At the HSE06 level, Hg2SnSiP4 (I-4) shows a theoretical largest eigenvalue gap in the neighborhood of the Fermi level of 1.194 eV and a theoretical HOMO-LUMO energy gap ΔE_HL of 1.194 eV.
At the TM level, a neutral mercury monovacancy in Na2HgBr4 (Cmmm) (28-atom cell) shows a theoretical largest eigenvalue gap in the neighborhood of the Fermi level of 2.170 eV and a theoretical HOMO-LUMO energy gap ΔE_HL of 0.000 eV.